With LAK, we obtain for interstitial H in a stack of monoclinic HfO2(001) between TiN(111) electrodes (2.8 Å inside the electrode from interface 1, 6.3×10¹³ per cm²) (remark: one site in one model) a Bader charge of the H atom of -0.44 e.
With r2SCAN meta-GGA, we obtain for H at an interstitial site in orthorhombic PbZrO₃ (remark: this charge state isn't settled) a Bader charge of the H atom (defect charge -3) of -0.52 e.